We ran derived from HSE06, and from the study of a defect (r2SCAN, against HSE06's band edges) on a H interstitial defect (H_i) in Ca2Sc2O5 (space group Pbam) and found that its H⁺ formation energy at the hydrogen donor level is 1.83 eV.

We ran derived from HSE06, and from a hydrogen-like model (on r2SCAN's band mass), and from the study of a defect (r2SCAN, against HSE06's band edges) on a H interstitial defect (H_i) in RbGa3O5 (space group R-3c) and found that its H⁺ formation energy at the hydrogen donor level is 2.32 eV.

We ran derived from HSE06, and from the study of a defect (r2SCAN, against HSE06's band edges) on a H interstitial defect (H_i) in KVO3 (space group Pbcm) and found that its H⁺ formation energy at the hydrogen donor level is 0.88 eV.

We ran derived from HSE06, and from the study of a defect (r2SCAN, against HSE06's band edges, with one trapped carrier's self-interaction removed), and from the study of a defect (r2SCAN, against HSE06's band edges) on a H interstitial defect (H_i) in HfTiO4 (space group Pca21) and found that its H⁺ formation energy at the hydrogen donor level is 1.79 eV.